Calculated properties

thermal ALD of MoSi2 on Mo/Si-terminated tetragonal MoSi2(110) from Mo(N(CH3)2)4, then SiH3N(CH3)2, doses: 10 Pa for 2 s then 100 Pa for 10 s, with 5 s purges by a mean-field microkinetic model on optB88-vdW//rev-vdW-DF2 (worse than guessing on published processes) (remark: this model missed its lab check; growth from the precursor alone may be false; the model has no sink for the precursor's carbon, so any that stays limits growth; saturation is unsure, as dense layers rebuild the surface; no growth of MoSi2, with solid Si3N4 favoured; that may be false, as this functional puts deposition too far uphill) -> net Mo growth per cycle at 100 °C 0.00 atoms/nm², net Si growth per cycle at 100 °C 0.00 atoms/nm²